BaAg2AlTe4 (I-42m) was studied in HISS, where its density of states within about 0.2 eV of the Fermi level equals 0.330 states/eV per atom. TiVPtSe6 (Cm) was studied in r2SCAN+D3(BJ), where its density of states within about 0.2 eV of the Fermi level equals 0.237 states/eV per atom, its spin polarisation near the Fermi level equals 57.58 % and its largest spin moment on one atom equals 1.408 μB. AgCrZr2 (P4/mmm, #123) (-1% biaxial strain in the (001) plane) was studied in rSCAN, where its density of states within about 0.2 eV of the Fermi level equals 0.952 states/eV per atom and its mean Fermi velocity equals 3.190 10⁵ m/s. Within MS-B86bl, Co5Al (P4/mmm) is found to have a density of states within about 0.2 eV of the Fermi level of 0.697 states/eV per atom, a spin polarisation near the Fermi level of -48.51 % and a largest spin moment on one atom of 1.860 μB. Within r2SCAN, SrFe2S6 (P-31m) is found to have a density of states within about 0.2 eV of the Fermi level of 0.669 states/eV per atom. CaRh5 (P6/mmm, #191) was studied in PBEsol+SOC, where its density of states within about 0.2 eV of the Fermi level equals 1.461 states/eV per atom. Within r2SCAN, Ge2In4La3 (C2/m, #12) is found to have a density of states within about 0.2 eV of the Fermi level of 0.357 states/eV per atom. Within PBEsol, As2LaNi (P4/nmm, #129) (-1% biaxial strain in the (001) plane) is found to have a density of states within about 0.2 eV of the Fermi level of 0.767 states/eV per atom, an energy relative to the unstrained cell of 1.653 meV/atom and a mean in-plane stress, positive in tension of -1.197 GPa. Within LDA, BSb2Sc4 (I4/mmm, #139) is found to have a density of states within about 0.2 eV of the Fermi level of 0.706 states/eV per atom. IrMnPtTi (Pmmm, #47) (on the lattice of TiMnCoPt) was studied in HSE06, where its density of states within about 0.2 eV of the Fermi level equals 0.265 states/eV per atom, its spin polarisation near the Fermi level equals -61.33 % and its largest spin moment on one atom equals 3.924 μB. Within WC, SrMgAg2In2 (P-3m1) is found to have a density of states within about 0.2 eV of the Fermi level of 0.425 states/eV per atom. Al2NSn (P63/mmc, #194) was studied in PBEsol, where its density of states within about 0.2 eV of the Fermi level equals 0.299 states/eV per atom.